Relaxed structures from a DFT study of SiHCl3 adsorbed on Si-terminated NbSi2(10-12) precovered with 3.9 CH3O per nm²

They can include metastable forms and reference structures, such as a clean host or a free molecule. Learned potentials proposed many of the starting structures, and made any amorphous part.

A slab (C6Cl3H19Nb27O6Si61), relaxed in rev-vdW-DF2 with the first 45 atoms held:
122
Lattice="14.3393 0 0 -4.658 10.7008 0 0 0 25" pbc="T T F"
Si 10.837 1.617 6
Si 6.56 2.243 6.037
Si -0.275 5.184 6
Si 9.787 5.81 6.037
Si 2.952 8.751 6
Si -1.325 9.377 6.037
Si 13.782 0.504 6.487
Si 2.67 4.071 6.487
Si 5.897 7.638 6.487
Nb 8.364 0.541 6.881
Si 4.105 1.081 6.863
Nb 11.592 4.108 6.881
Si 7.332 4.648 6.863
Nb 0.479 7.674 6.881
Si 10.559 8.215 6.863
Nb 0.284 2.986 7.313
Nb 3.511 6.553 7.313
Nb 6.738 10.12 7.313
Nb 1.702 0.082 7.744
Nb 4.929 3.648 7.744
Nb 8.156 7.215 7.744
Si 9.119 3.031 7.763
Si -1.993 6.598 7.763
Si 1.234 10.165 7.763
Si 12.238 1.901 8.138
Si 1.126 5.468 8.138
Si 4.353 9.035 8.138
Si 6.803 2.023 8.588
Si 2.526 2.649 8.626
Si 10.03 5.59 8.588
Si 5.753 6.216 8.626
Si -1.082 9.157 8.588
Si 8.981 9.783 8.626
Si 9.748 0.911 9.076
Si -1.364 4.478 9.076
Si 1.863 8.045 9.076
Nb 4.331 0.947 9.47
Si 0.071 1.487 9.451
Nb 7.558 4.514 9.47
Si 3.298 5.054 9.451
Nb 10.785 8.081 9.47
Si 6.525 8.621 9.451
Nb 10.589 3.393 9.901
Nb -0.523 6.96 9.901
Nb 2.704 10.526 9.901
Nb 12.002 0.498 10.306
Si 5.097 3.439 10.313
Nb 0.89 4.065 10.303
Si 8.323 7.005 10.318
Nb 4.117 7.63 10.307
Si -2.788 10.572 10.315
Si 8.224 2.293 10.7
Si 11.448 5.861 10.704
Si 0.337 9.427 10.703
Si 2.712 2.434 11.228
Si 12.83 3.072 11.168
Si 5.946 6.002 11.23
Si 1.718 6.639 11.169
Si 9.167 9.567 11.233
Si 4.947 10.206 11.168
Si 5.714 1.343 11.723
Si 8.941 4.913 11.73
Si -2.169 8.474 11.728
Nb 0.29 1.399 12.008
Nb 3.517 4.965 12.01
Nb 6.743 8.53 12.013
Si 10.453 1.863 12.147
Si -0.661 5.432 12.146
Si 2.564 9 12.146
Nb 3.352 0.235 12.416
Nb 6.582 3.798 12.412
Nb 9.804 7.367 12.424
Si 12.248 0.193 12.95
Nb 7.957 0.835 12.871
Si 1.133 3.765 12.941
Nb 11.19 4.399 12.874
Nb 0.078 7.966 12.876
Si 4.368 7.318 12.951
Si 4.221 2.778 13.146
Si -3.651 9.917 13.144
Si 7.446 6.347 13.167
Si 8.887 3.131 13.488
Si -2.229 6.699 13.495
Si 0.991 10.271 13.489
Si 12.803 2.514 13.563
Si 1.692 6.083 13.564
Si 4.881 9.631 13.556
O 3.643 1.619 14.302
O 6.87 5.139 14.283
O 10.126 8.756 14.303
O 6.547 0.479 14.655
O 9.79 4.02 14.667
O -1.314 7.581 14.672
H 1.845 2.093 15.255
H 5.164 5.735 15.334
H 8.437 9.436 15.32
C 2.889 1.838 15.501
C 6.144 5.262 15.509
C 9.425 8.989 15.526
H 6.287 8.443 15.749
H 5.993 4.248 15.911
C 6.826 0.082 16.003
H 10.662 2.64 15.978
C 10.101 3.588 15.998
H -0.505 6.148 15.969
C -0.998 7.133 15.997
H 9.296 8.019 16.029
H 2.643 9.79 16.025
H 2.915 0.907 16.086
H 3.345 2.657 16.08
H 6.736 5.854 16.226
H 10.011 9.667 16.167
H 7.514 0.822 16.436
H -0.314 7.869 16.443
H 10.72 4.368 16.466
H 5.886 0.059 16.577
H 9.166 3.459 16.568
H -1.925 7.072 16.59
Si 5.89 8.69 17.151
Cl 10.427 0.001 17.517
Cl 4.085 7.798 17.537
Cl 7.291 7.89 18.431

A slab (C6Cl3H19Nb27O6Si61), relaxed in rev-vdW-DF2 with the first 45 atoms held:
122
Lattice="14.3393 0 0 -4.658 10.7008 0 0 0 25" pbc="T T F"
Si 10.837 1.617 6
Si 6.56 2.243 6.037
Si -0.275 5.184 6
Si 9.787 5.81 6.037
Si 2.952 8.751 6
Si -1.325 9.377 6.037
Si 13.782 0.504 6.487
Si 2.67 4.071 6.487
Si 5.897 7.638 6.487
Nb 8.364 0.541 6.881
Si 4.105 1.081 6.863
Nb 11.592 4.108 6.881
Si 7.332 4.648 6.863
Nb 0.479 7.674 6.881
Si 10.559 8.215 6.863
Nb 0.284 2.986 7.313
Nb 3.511 6.553 7.313
Nb 6.738 10.12 7.313
Nb 1.702 0.082 7.744
Nb 4.929 3.648 7.744
Nb 8.156 7.215 7.744
Si 9.119 3.031 7.763
Si -1.993 6.598 7.763
Si 1.234 10.165 7.763
Si 12.238 1.901 8.138
Si 1.126 5.468 8.138
Si 4.353 9.035 8.138
Si 6.803 2.023 8.588
Si 2.526 2.649 8.626
Si 10.03 5.59 8.588
Si 5.753 6.216 8.626
Si -1.082 9.157 8.588
Si 8.981 9.783 8.626
Si 9.748 0.911 9.076
Si -1.364 4.478 9.076
Si 1.863 8.045 9.076
Nb 4.331 0.947 9.47
Si 0.071 1.487 9.451
Nb 7.558 4.514 9.47
Si 3.298 5.054 9.451
Nb 10.785 8.081 9.47
Si 6.525 8.621 9.451
Nb 10.589 3.393 9.901
Nb -0.523 6.96 9.901
Nb 2.704 10.526 9.901
Nb 12.004 0.503 10.311
Si 5.1 3.437 10.318
Nb 0.892 4.062 10.299
Si 8.317 7.006 10.31
Nb 4.118 7.633 10.303
Si -2.8 10.563 10.317
Si 8.229 2.288 10.704
Si 11.441 5.868 10.701
Si 0.332 9.425 10.706
Si 2.71 2.431 11.233
Si 12.842 3.06 11.16
Si 5.937 5.998 11.237
Si 1.713 6.632 11.158
Si 9.187 9.587 11.244
Si 4.949 10.198 11.156
Si 5.704 1.331 11.729
Si 8.939 4.903 11.744
Si -2.177 8.489 11.721
Nb 0.302 1.381 12.021
Nb 3.512 4.963 12.017
Nb 6.754 8.527 12.019
Si 10.464 1.853 12.158
Si -0.692 5.438 12.169
Si 2.566 8.999 12.162
Nb 3.327 0.229 12.421
Nb 6.586 3.788 12.427
Nb 9.803 7.371 12.394
Nb 11.214 4.387 12.832
Si 12.283 0.292 12.934
Nb 7.953 0.837 12.878
Si 1.097 3.795 12.919
Si 4.368 7.37 12.932
Nb 0.063 7.957 12.882
Si 4.224 2.776 13.149
Si 7.444 6.331 13.147
Si -3.75 9.793 13.24
Si 8.911 3.142 13.491
Si 1.737 6.143 13.55
Si -2.291 6.731 13.533
Si 0.977 10.261 13.501
Si 5.024 9.762 13.56
Si 12.995 2.688 13.76
O 3.623 1.623 14.299
O 6.865 5.158 14.294
O 6.559 0.458 14.661
O 9.838 3.978 14.687
O -1.278 7.532 14.699
H 1.895 2.343 15.235
H 5.024 5.531 15.206
O -1.098 2.539 15.414
H -0.194 0.646 15.518
C 2.855 1.865 15.486
C 6.066 5.299 15.479
H 9.615 7.083 15.467
H -0.498 5.891 15.754
H 10.501 2.386 15.886
C -0.878 6.909 15.935
C 6.88 0.028 15.992
H 2.665 0.893 15.964
C 10.154 3.427 15.979
H 6.105 4.34 16.017
H 2.741 9.757 15.972
H 6.472 6.1 16.112
C 13.639 1.393 16.155
H 3.43 2.517 16.165
H 7.541 0.785 16.436
H 10.959 4.033 16.415
H -0.083 7.527 16.375
Cl 7.457 8.732 16.547
H 12.756 0.917 16.612
H 9.256 3.473 16.616
H -1.742 6.871 16.616
H 1.293 10.647 16.579
Si 9.245 7.75 16.739
H -0.014 1.708 16.957
Cl -3.646 9.093 17.301
Cl 9.058 6.346 18.235

A slab (C6Cl3H19Nb27O6Si61), relaxed in rev-vdW-DF2 with the first 45 atoms held:
122
Lattice="14.3393 0 0 -4.658 10.7008 0 0 0 25" pbc="T T F"
Si 10.837 1.617 6
Si 6.56 2.243 6.037
Si -0.275 5.184 6
Si 9.787 5.81 6.037
Si 2.952 8.751 6
Si -1.325 9.377 6.037
Si 13.782 0.504 6.487
Si 2.67 4.071 6.487
Si 5.897 7.638 6.487
Nb 8.364 0.541 6.881
Si 4.105 1.081 6.863
Nb 11.592 4.108 6.881
Si 7.332 4.648 6.863
Nb 0.479 7.674 6.881
Si 10.559 8.215 6.863
Nb 0.284 2.986 7.313
Nb 3.511 6.553 7.313
Nb 6.738 10.12 7.313
Nb 1.702 0.082 7.744
Nb 4.929 3.648 7.744
Nb 8.156 7.215 7.744
Si 9.119 3.031 7.763
Si -1.993 6.598 7.763
Si 1.234 10.165 7.763
Si 12.238 1.901 8.138
Si 1.126 5.468 8.138
Si 4.353 9.035 8.138
Si 6.803 2.023 8.588
Si 2.526 2.649 8.626
Si 10.03 5.59 8.588
Si 5.753 6.216 8.626
Si -1.082 9.157 8.588
Si 8.981 9.783 8.626
Si 9.748 0.911 9.076
Si -1.364 4.478 9.076
Si 1.863 8.045 9.076
Nb 4.331 0.947 9.47
Si 0.071 1.487 9.451
Nb 7.558 4.514 9.47
Si 3.298 5.054 9.451
Nb 10.785 8.081 9.47
Si 6.525 8.621 9.451
Nb 10.589 3.393 9.901
Nb -0.523 6.96 9.901
Nb 2.704 10.526 9.901
Nb 12.003 0.497 10.302
Si 5.096 3.438 10.318
Nb 0.89 4.066 10.304
Si 8.326 7.004 10.315
Nb 4.118 7.631 10.304
Si -2.785 10.572 10.319
Si 8.221 2.292 10.701
Si 11.449 5.861 10.703
Si 0.338 9.429 10.708
Si 2.714 2.433 11.228
Si 12.831 3.071 11.167
Si 5.939 6 11.233
Si 1.718 6.643 11.165
Si 9.171 9.567 11.229
Si 4.946 10.2 11.16
Si 5.713 1.34 11.726
Si 8.942 4.908 11.728
Si -2.171 8.477 11.732
Nb 0.289 1.397 12.01
Nb 3.515 4.968 12.008
Nb 6.746 8.53 12.007
Si 10.455 1.861 12.144
Si -0.664 5.433 12.142
Si 2.56 9.002 12.158
Nb 3.352 0.236 12.43
Nb 6.578 3.796 12.423
Nb 9.805 7.367 12.42
Si 12.248 0.198 12.938
Nb 7.962 0.833 12.875
Si 1.132 3.758 12.94
Nb 11.19 4.396 12.873
Si 4.359 7.348 12.943
Nb 0.074 7.964 12.876
Si 4.218 2.788 13.147
Si 7.454 6.345 13.147
Si -3.664 9.912 13.155
Si 8.884 3.13 13.487
Si -2.233 6.696 13.493
Si 0.992 10.274 13.51
Si 12.802 2.515 13.563
Si 1.67 6.067 13.552
Si 4.961 9.685 13.558
O 3.637 1.638 14.319
O 6.891 5.182 14.305
O 10.091 8.748 14.303
O 6.649 0.364 14.685
O 9.794 4.005 14.673
O -1.322 7.578 14.669
H 1.82 2.145 15.219
H 5.07 5.607 15.225
H 8.295 9.231 15.257
C 2.855 1.885 15.495
C 6.122 5.421 15.49
H 2.677 8.425 15.489
C 9.335 8.96 15.502
H 6.038 2.141 15.582
C 6.343 1.12 15.861
H 10.574 2.536 15.949
C 10.11 3.535 15.99
H -0.435 6.223 15.998
H 6.529 6.291 16.029
C -1.027 7.153 16.006
H 2.857 0.964 16.097
H 3.303 2.712 16.07
H 6.191 4.525 16.126
H 9.347 8.02 16.074
H 9.8 9.764 16.094
H 5.537 0.625 16.423
H 10.819 4.246 16.437
H 7.254 1.16 16.478
H -0.448 7.951 16.491
H 9.188 3.495 16.592
H -1.97 6.992 16.553
Si 3.082 8.087 16.867
Cl 2.939 6.059 17.176
Cl 5.009 8.685 17.248
Cl 1.848 9.008 18.236

A slab (C6Cl3H19Nb27O6Si61), relaxed in rev-vdW-DF2 with the first 45 atoms held:
122
Lattice="14.3393 0 0 -4.658 10.7008 0 0 0 25" pbc="T T F"
Si 10.837 1.617 6
Si 6.56 2.243 6.037
Si -0.275 5.184 6
Si 9.787 5.81 6.037
Si 2.952 8.751 6
Si -1.325 9.377 6.037
Si 13.782 0.504 6.487
Si 2.67 4.071 6.487
Si 5.897 7.638 6.487
Nb 8.364 0.541 6.881
Si 4.105 1.081 6.863
Nb 11.592 4.108 6.881
Si 7.332 4.648 6.863
Nb 0.479 7.674 6.881
Si 10.559 8.215 6.863
Nb 0.284 2.986 7.313
Nb 3.511 6.553 7.313
Nb 6.738 10.12 7.313
Nb 1.702 0.082 7.744
Nb 4.929 3.648 7.744
Nb 8.156 7.215 7.744
Si 9.119 3.031 7.763
Si -1.993 6.598 7.763
Si 1.234 10.165 7.763
Si 12.238 1.901 8.138
Si 1.126 5.468 8.138
Si 4.353 9.035 8.138
Si 6.803 2.023 8.588
Si 2.526 2.649 8.626
Si 10.03 5.59 8.588
Si 5.753 6.216 8.626
Si -1.082 9.157 8.588
Si 8.981 9.783 8.626
Si 9.748 0.911 9.076
Si -1.364 4.478 9.076
Si 1.863 8.045 9.076
Nb 4.331 0.947 9.47
Si 0.071 1.487 9.451
Nb 7.558 4.514 9.47
Si 3.298 5.054 9.451
Nb 10.785 8.081 9.47
Si 6.525 8.621 9.451
Nb 10.589 3.393 9.901
Nb -0.523 6.96 9.901
Nb 2.704 10.526 9.901
Nb 12.002 0.498 10.304
Si 5.099 3.438 10.317
Nb 0.89 4.065 10.302
Si 8.325 7.004 10.32
Nb 4.116 7.631 10.3
Si -2.786 10.57 10.315
Si 8.223 2.294 10.703
Si 11.448 5.86 10.707
Si 0.337 9.427 10.703
Si 2.714 2.433 11.228
Si 12.829 3.073 11.164
Si 5.94 6 11.229
Si 1.717 6.638 11.165
Si 9.166 9.564 11.23
Si 4.946 10.205 11.168
Si 5.715 1.341 11.729
Si 8.94 4.911 11.741
Si -2.171 8.47 11.73
Nb 0.291 1.399 12.005
Nb 3.514 4.964 12.006
Nb 6.742 8.53 12.012
Si 10.453 1.861 12.146
Si -0.663 5.433 12.148
Si 2.563 9.001 12.143
Nb 3.354 0.233 12.418
Nb 6.578 3.799 12.424
Nb 9.802 7.366 12.434
Si 12.248 0.197 12.943
Nb 7.962 0.831 12.871
Si 1.131 3.769 12.937
Nb 11.192 4.394 12.878
Si 4.351 7.337 12.932
Nb 0.076 7.965 12.874
Si 4.221 2.779 13.148
Si -3.656 9.918 13.137
Si 7.435 6.345 13.16
Si 8.883 3.129 13.49
Si -2.233 6.696 13.503
Si 0.997 10.264 13.495
Si 12.822 2.522 13.555
Si 1.697 6.089 13.561
Si 4.917 9.649 13.565
O 3.643 1.616 14.301
O 6.832 5.188 14.315
O 10.094 8.783 14.302
O 6.569 0.453 14.668
O 9.816 3.948 14.71
O -1.311 7.581 14.674
H 4.915 5.459 15.098
H 1.86 2.125 15.262
C 5.963 5.415 15.434
H 8.316 8.919 15.375
C 2.895 1.831 15.503
C 9.401 9.037 15.527
H 10.675 2.308 15.704
C 10.21 3.282 15.924
H -0.479 6.141 15.949
H 6.222 6.368 15.923
H 9.614 10.059 15.878
C 6.873 0.033 16.004
C -0.978 7.122 15.992
H 2.751 9.772 15.999
H 2.889 0.885 16.066
H 3.377 2.62 16.102
H 6.094 4.577 16.136
H 9.76 8.314 16.276
H 10.942 3.924 16.436
H -0.292 7.858 16.436
H 7.513 0.804 16.457
H 8.72 5.838 16.492
H 9.323 3.13 16.56
H -1.897 7.05 16.595
H 1.279 10.639 16.578
Si 8.599 6.018 17.953
Cl 7.453 7.661 18.379
Cl 7.728 4.37 18.805
Cl 10.462 6.276 18.77
